GdMnCu4(100) (Cmmm, No. 65) was studied in r²SCAN, where its work function equals 3.96 eV.